formula & system & functional & summed spin population Σρ(Al) [electrons] & summed spin population Σρ(O) [electrons] & summed spin population Σρ(Zn) [electrons] \\
\hline
corundum (Al2O3) & zinc replacing aluminum, charge 0, spin 1/2, about C1 symmetry & DD-PBE0 on HSE06 geometries & -0.02 & 0.90 & 0.12 \\